DFT results

Crystal  Case  Method  Remark  Result
a (110) superlattice of perovskite SrTiO3 and BaZrO3  2 and 2 cation planes in turn, stress-free, space group P2  r²SCAN+rVV10  not checked against measurements; its symmetry isn't settled  mean bond length of Zr 2.082 Å; shortest bond of Zr 2.053 Å; effective coordination number of Zr 6; largest displacement of Zr from its ideal site 0.11 Å; largest displacement of O from its ideal site 0.30 Å
180° (010) wall between ferroelectric domains of Pca21 orthorhombic ZrO₂  wall model: tetragonal pattern reversed, polar layers in register (local Pbca symmetry), ε_biaxial = -2% across the polar axis  r²SCAN+rVV10  -  mean bond length of Zr (inside a domain) 2.143 Å; mean bond length of Zr (at the wall) 2.141 Å; mean bond length of Zr (at the moving wall's transition state) 2.178 Å
180° (010) wall between ferroelectric domains of Pca21 orthorhombic Hf₀.₁₂₅Zr₀.₈₇₅O₂  tetragonal mode unchanged in sign across the wall, no offset between polar layers, one random occupation of a 216-site cell  r²SCAN+rVV10  -  mean bond length of Zr (inside a domain) 2.160 Å; mean bond length of Hf (inside a domain) 2.147 Å; mean bond length of Zr (at the wall) 2.178 Å; mean bond length of Hf (at the wall) 2.164 Å
the 180° domain wall on (010) in polar orthorhombic (Pca21) Zr0.982Si0.018O2  with the tetragonal pattern reversed and the polar layers in register, which is locally Pbca, one random arrangement of 168 sites  r²SCAN+rVV10  -  mean bond length of Zr (inside a domain) 2.160 Å; mean bond length of Si (inside a domain) 1.792 Å; mean bond length of Zr (at the wall) 2.160 Å
(001) SrTiO₃/BaZrO₃ perovskite SL  alternating 3 and 1 cation planes, zero stress, space group Pc  r²SCAN+rVV10  not checked against measurements  mean bond length of Zr 2.073 Å; shortest bond of Zr 2.042 Å; effective coordination number of Zr 5.9; largest displacement of Zr from its ideal site 0.06 Å; largest displacement of O from its ideal site 0.51 Å
(111) SrTiO₃/CaZrO₃ perovskite SL  2 and 2 cation planes in turn, stress-free, space group R3  r²SCAN+rVV10  not checked against measurements  mean bond length of Zr 2.081 Å; shortest bond of Zr 2.028 Å; effective coordination number of Zr 5.9; largest displacement of Zr from its ideal site 0.13 Å; largest displacement of O from its ideal site 0.55 Å